Calculated properties

compound; symmetry; method; density of states within about 0.2 eV of the Fermi level [states/eV per atom]
orthorhombic Pb3Si2C3; Fmm2; vdW-DF2; 0.707
TiRu3RhAl3; Amm2; rSCAN; 0.441